Simulation summary

We ran r2SCAN meta-GGA on TiPb4Ge3O12 [R3m, no. 160] and found that its calculated electronic band gap is 1.31 eV.

We ran r²SCAN+rVV10 on HfCdN2 [R-3m, no. 166] and found that its density is 10.54 g/cm3 and its cohesive energy of the solid is 5.43 eV/atom.

We ran DD-RSH-CAM with spin-orbit coupling on AlAsO4 [Cmmm] and found that its calculated electronic band gap is 5.24 eV.

When Na2KPO4 [Pmn21, no. 31] is calculated with r2SCAN meta-GGA, the modulus of rigidity is 19 GPa and the Young modulus is 51 GPa.

When antiperovskite Ca3BiN [Pm-3m] is calculated with r2SCAN meta-GGA, the phonon thermal conductivity κph in the direction where it is highest, from the Boltzmann equation with r2SCAN at room temperature is 5.12 W/(m K).

We ran r2SCAN meta-GGA on PdP2 [Pa-3, no. 205] and found that its modulus of rigidity is 99 GPa and its Young modulus is 244 GPa.

When Ru4GaGe3 [P4/mmm] is calculated with r²SCAN+rVV10, the net spin moment is 0.00 μB per atom.

When Ti2Cu3O6 [C2/m, no. 12] is calculated with r²SCAN+U, the density is 4.59 g/cm3 and the energy above the convex hull of competing phases is 60 meV atom⁻¹.

We ran r²SCAN+U on CoCr3RhO12 [P-1] and found that its modulus of rigidity is 26 GPa and its Young modulus is 61 GPa.

When SnAuCa [F-43m, no. 216] is calculated with r2SCAN meta-GGA, the formation energy from the elements is -0.71 eV/atom.

When CaTa3ON5 [P31] is calculated with HSE06 hybrid DFT, the static dielectric constant is 47.8.

When MgCu2Rb3F9 [Cmcm, no. 63] is calculated with r2SCAN meta-GGA, the density is 4.66 g/cm3, the energy above the convex hull of competing phases is 21 meV atom⁻¹ and the cohesive energy of the solid is 4.06 eV/atom.

When a (112) slab of Ir2OsNi2 [C2/m, no. 12] (no spin) is calculated with r2SCAN meta-GGA, the E_surf is 2.55 J/m².

When Pt6TiHf2Mg3 [I4/mmm, no. 139] is calculated with r2SCAN meta-GGA, the density is 13.80 g/cm3, the energy above the convex hull of competing phases is 20 meV atom⁻¹, the cohesive energy of the solid is 5.73 eV/atom and the total DOS at the Fermi energy is 0.53 per eV per atom.

We ran HSE06 hybrid DFT on Ta2Al2BeO9 [R-3c, no. 167] (temperature: 300) and found that its maximum directional lattice thermal conductivity κ_lat at room temperature (BTE with HSE06 force constants) is 13.76 W/(m K), its direction-averaged LTC in the isotopically pure limit at room temperature (phonon BTE at the HSE06 level) is 13.22 W/(m K), its four-phonon scattering rate normalized to the total rate for heat-carrying phonons at room temperature (BTE at the HSE06 level) is 2.8 %, its phonon mean free path at 50% cumulative lattice thermal conductivity at room temperature (BTE, HSE06) is 94.9 nm, its aa component of the lattice thermal conductivity tensor at room temperature (phonon Boltzmann equation, DFT-HSE06) is 12.94 W/(m K) and its bb component of the lattice thermal conductivity tensor at room temperature (BTE with HSE06 force constants) is 12.94 W/(m K).

When ordered Ga0.25Al0.75 [P63/mmc, no. 194] (spin-orbit: if heavy) is calculated with linear response in r²SCAN, the total EPC strength is 0.54.